Calculated properties

We ran r²SCAN on hexagonal LaRh₆Ge₃Si [P-6m2, #187] and found that its intensity reflection coefficient at 450 nm is 51 %, its intensity reflection coefficient at 550 nm is 51 %, its intensity reflection coefficient at 633 nm is 56 % and its intensity reflection coefficient at 650 nm is 57 %.

We ran r²SCAN on monoclinic Cu₂In₂TeS₃ [C2, #5] and found that its mean Bader charge on copper atoms is 0.46 e, its mean Bader charge on indium atoms is 1.17 e, its mean Bader charge on tellurium atoms is -0.51 e and its mean Bader charge on sulfur atoms is -0.92 e.

We ran HSE06 on KHgTlTe [F-43m] and found that its theoretical bandgap is 1.64 eV.

When rhombohedral K₂Mg₃AcF₁₂ [R-3m, #166] is calculated with r²SCAN, the Fermi-level DOS including spin-orbit effects is 0.63 per eV per atom.

We ran r2SCAN+U on monoclinic RbUTiO₅ [C2/c, #15] and found that its net magnetization is 0.00 Bohr magnetons per atom.

We ran r2SCAN+rVV10 on Pu2BrCl3 [C2/m] and found that its E_hull is 97 meV/atom, its cohesive energy of the solid is 4.27 eV atom⁻¹, its mass density is 6.33 g/cm³ and its energy of formation including the spin-orbit interaction is -2.045 eV atom⁻¹.

We ran r2SCAN+rVV10 on Sr2CaLaSe4 [P2/m] and found that its interband imaginary permittivity ε″ at 3 eV is 0.26 and its interband imaginary permittivity ε″ at 5 eV is 6.5.

We ran r²SCAN on KCuHfS3 [Cmcm] and found that its stiffness matrix element C11 is 131 GPa, its stiffness matrix element C12 is 19.5 GPa, its stiffness matrix element C13 is 18.2 GPa, its stiffness matrix element C22 is 53.0 GPa, its stiffness matrix element C23 is 17.3 GPa and its stiffness matrix element C33 is 156 GPa.

When monoclinic Tl₃DyBi₂Se₆ [C2/m, #12] is calculated with r2SCAN+rVV10 shifted to the HSE06 gap, the zero-frequency electronic refractive index is 3.47, the electronic contribution to the dielectric constant is 12.0, the optical constant n at 589 nm is 4.55, the long-wavelength birefringence is 0.072, the optical birefringence at 589 nm is 0.222 and the E_onset (direct absorption, α = 1/μm) is 1.87 eV.

We ran r²SCAN on La3ZnGa3Ge2 [P-62m] and found that its mean Bader charge on lanthanum atoms is 1.36 e, its mean Bader charge on zinc atoms is -0.36 e, its mean Bader charge on gallium atoms is -0.38 e and its mean Bader charge on germanium atoms is -1.29 e.

When monoclinic aluminum oxide [P2₁/m, #11] is calculated with r²SCAN, the mean Bader charge on aluminum atoms is 2.58 e and the mean Bader charge on oxygen atoms is -1.72 e.

We ran r2SCAN+rVV10 on TeSe2 [P2] and found that its formation energy from the elements is 0.02 eV atom⁻¹.

When Ti2N2S [P63/mmc] is calculated with r²SCAN, the volume is 12.0 A^3/atom.

When monoclinic TaRhPt₄ [C2/m, #12] is calculated with r²SCAN, the volume is 15.2 A^3/atom.

When La3Ni2B2N3 [I4/mmm] is calculated with r²SCAN, the real relative permittivity (n² − k²) at 633 nm is 7.2 and the dielectric loss factor ε″ at 633 nm wavelength is 6.3.

When KAgC2 [P4/mmm] is calculated with r²SCAN, the per-atom electron population of the occupied K(3p) states is 6.0, the centroid of the occupied K 3p PDOS (E_VBM = 0) is -12.35 eV, the per-atom electron population of the occupied Ag(4d) states is 9.7, the centroid of the occupied Ag 4d PDOS (E_VBM = 0) is -2.77 eV, the per-atom electron population of the occupied C(2p) states is 3.3 and the centroid of the occupied C 2p PDOS (E_VBM = 0) is -2.13 eV.

When rhombohedral KSn₂(PO₄)₃ [R-3, #148] is calculated with r²SCAN, the shortest P–O bond length is 1.53 angstrom, the shortest Sn–O bond length is 2.02 angstrom and the shortest K–O bond length is 2.70 angstrom.

We ran r²SCAN on monoclinic MoNi₄Rh [C2/m, #12] and found that its Mo 4d partial density of states at the Fermi level per eV per Mo atom is 1.02, its Ni 3d partial density of states at the Fermi level per eV per Ni atom is 0.76 and its Rh 4d partial density of states at the Fermi level per eV per Rh atom is 1.01.

When Ac3Al2TiO9 [C2/m] is calculated with HSE06, the maximum magnitude of the atomic-sphere moment μ(Ti) is 0.68 μB.

When tetragonal LaMgMnGe₂ [I-4m2, #119] is calculated with r²SCAN, the net magnetization is 0.72 Bohr magnetons per atom.

When CBr3F [Pnma] is calculated with r2SCAN+rVV10, the average Bader volume per C atom is 6.4 Å³, the average Bader volume per Br atom is 35.2 Å³ and the average Bader volume per F atom is 14.2 Å³.

When monoclinic Gd₃NbO₇ [Pc, #7] is calculated with r²SCAN, the principal component of the electric field gradient at the niobium site is -13.4 ×10²¹ V/m², the niobium electric field gradient (EFG) asymmetry parameter is 0.45, the Nb NQCC (absolute value) is 103 MHz and the highest Nb NQR frequency is 16.9 MHz.

When triclinic LiW₆CCl₁₈ [P1, #1] is calculated with r2SCAN+U, the E_hull is 180 meV/atom and the mass density is 4.54 g/cm³.

We ran r2SCAN+U on triclinic Co(SO₄)₂ [P1, #1] and found that its electron DOS mass m_de is 10 m_0, its effective conduction band density of states (300 K) is 8e+20 per cm³, its energy distance to the next-lowest conduction band with the same spin orientation is 0.17 eV, its separation between the spin-up and spin-down conduction band minima is 0.79 eV, its m_h* is 18 m_0 and its hole density-of-states effective mass is 9.3 m_0.